DFT-r2SCAN run on interstitial H in amorphous In-W-Zn oxide (In:W:Zn = 3:1:2), charge -1, as a hydroxyl whose O is bonded to Zn at 1.99 Å, Zn at 2.02 Å, In at 2.26 Å, with the next O 1.97 Å from H (remark: a learned potential made the glass; this method's wavenumbers just missed their lab check) finished: harmonic O–H stretch wavenumber = 3528 1/cm, O–H distance = 0.974 angstrom, q_Bader(H) = 0.61 e